DFT results

formula	symmetry	theory	mean free path at which the normalized cumulative κ_ph reaches 0.5 at 300 K in r²SCAN+U BTE calculations [nm]	average κ_L at 300 K without isotope scattering (r2SCAN+U, phonon BTE) [W/mK]
P2-sodium cobalt oxide	P6₃/mmc	r2SCAN+U	43.1	39.51